At the PBEsol level, RbKMg2As2 in P4mm shows a mean atomic volume of 27 Å³ per atom.
At the HSE06 level, Ba2Pd3Ga in #25 (lattice parameters set to Ba2Au3Ga values) shows a calculated electronic band gap of 0.0 eV.
According to HSE06, Co2MoSi3 in #115 (remark: doubtful) has a calculated min. direct gap of 0.550 eV.
According to HSE06, Hf2TiRuN4 in #10 has a formation enthalpy of -1.2 eV/atom.
According to HSE06, Ba2Zn3CdO6 in C2 has a lowest zone-center optical phonon frequency (negative if imaginary) of 59.29 cm-1.
At the GAM level, ordered AlP0.5As0.5 in #11 shows a formation enthalpy of 0.3 eV/atom.
At the HSE06 level, Mg8SeSTe6 in #6 (-2% uniaxial strain parallel to [010]) shows a calculated electronic band gap of 3.2 eV.
According to MACE-MPA-0 (machine-learned potential), CaMg2P2O8 in #147 has a K0 of 79 GPa.
At the r2SCAN level, Cs2PdPt2Se4 in #69 shows an average distance between Pd and its 4 nearest neighbours of 2.482 angstrom.
According to rev-vdW-DF2, Pb4SnS3Se2 in #44 (under biaxial strain of -1% in the (100) plane) has a mean atomic volume of 28 Å³ per atom.
According to HISS, K4TlF5 in #79 has a calculated electronic band gap of 6.1 eV.
At the r2SCAN+D3(BJ)-ATM level, KIF6 in R-3 shows a calculated electronic band gap of 4.2 eV.